Compound	Space group	Case	Functional	Result
BNi$_{2}$Pd	Cmcm	-1% (001) biaxial strain	SCAN	D(E) averaged from about 0.2 eV below to about 0.2 eV above E$_{F}$ 0.587 states/eV per atom
AgBaSbSr	F$\bar{4}$3m	-	DFT (r2SCAN)	strong-absorption edge at α = 10 × 10⁴ cm⁻¹ 0.774 eV; R at 589 nm 29.98 %; real part of the complex refractive index at 589 nm 2.879; Im(ñ) at 589 nm 1.183; real part of the complex refractive index at 193 nm 0.933; Im(ñ) at 193 nm 1.476